DFT results

According to r2SCAN, a v_Ca^{0} center in matlockite-type calcium hydride chloride (48-site supercell) has a net spin moment of the cell of 2 μB and a largest spin moment on one atom of 0.247 μB. At the TM level, a Bi_Se center in tetragonal Mg2CdHgSe4 (I-42m) (1/16 substitution) (remark: doubtful) shows a net spin moment of the cell of 0.333 μB and a largest spin moment on one atom of 0.115 μB. At the HISS level, a Fe_Mn center in tetragonal MnPtNi2N (P4/mmm) (1/8 substitution) shows a net spin moment of the cell of 7.775 μB and a largest spin moment on one atom of 3.720 μB. At the r2SCAN level, an As_S center in orthorhombic Mg2OS (Pmmn) (1/8 substitution) shows a net spin moment of the cell of 1 μB and a largest spin moment on one atom of 0.394 μB. At the HSE06 level, a Li_i^{0} center in monoclinic Pb7S2Se2Te3 (C2/m) (42-site supercell) (remark: doubtful) shows a net spin moment of the cell of 0.000 μB and a largest spin moment on one atom of 0.000 μB. At the HSE06 level, a Si_As center (site 2 of 3) in trigonal Al4PAs3 (P3m1) (1/12 substitution) (remark: doubtful) shows a net spin moment of the cell of 0.000 μB and a largest spin moment on one atom of 0.000 μB. At the r²SCAN+D3(BJ)-ATM level, Bi substituting for Hf in HfO2 (P42/nmc) (1 in 16) shows a net spin moment of the cell of 1 μB and a largest spin moment on one atom of 0.157 μB. At the r2SCAN level, a N_S center (site 3 of 5) in triclinic Rb4In2S5 (P-1) (x_N = 10%) shows a net spin moment of the cell of 1 μB and a largest spin moment on one atom of 0.782 μB.